- aniline inhibitor adsorbed on uncovered Ni(111), coverage 1.20 per nm², intact: r2SCAN+rVV10 net QTAIM charge of the adsorbate -0.36 e, change in surface work function due to the adsorbate -1.72 eV, absolute net spin population of the adsorbate from Hirshfeld analysis 0.15 Bohr magnetons
- alpha-quartz SiO₂, O–Ge complex (Oᵢ–Ge_Si), charge +2, C1 symmetry, local vibrational mode: the only one, mainly a stretch of O-O: DFT-r2SCAN (remark: its lab check passed, but had no case like this) Δω_harm (¹⁶O → ¹⁸O at the defect O) -41.8 1/cm, Δω_harm (¹⁶O → ¹⁸O, one O at 1.22 Å from the defect O) -40.7 1/cm